{"compound": "free-standing (001) slab of polar orthorhombic (Pca21) Hf0.5Zr0.5O2 with 6 cation layers", "system": "polar axis c, Hf and Zr in alternating planes, 1×2 cell, with 2 OH⁻ on the positive face and 2 H⁺ on the negative face, doped with 2 In for Hf and 1 O vacancy per 53 Å² cell, dopants in the outermost cation layer at the negative face", "method": "r2SCAN+rVV10", "remark": "not checked against measurements; includes a lasting rearrangement of the host", "In solution energy with bixbyite In2O3 as the In source and monoclinic HfO2 as the sink [eV per In]": -0.236}
{"compound": "quartz (SiO2)", "space_group": "P3_221, No. 154", "system": "defect pair of an interstitial H atom and a Ge-for-Si substitution (H_i–Ge_Si), total magnetization (μB): 1 for q = 0, 0 for q = -1", "method": "HSE06", "remark": "it has rearranged away from the named sites; one charge is never the lowest (negative U); such barriers missed their lab check, and real ones can be far lower", "E_b,n (classical, CC diagram, q = 0 before capture) [eV]": 0.69, "non-radiative electron-capture barrier by Marcus theory, starting from charge state 0 [eV]": 0.36, "Marcus barrier for hole capture in charge state -1 [eV]": 1.16}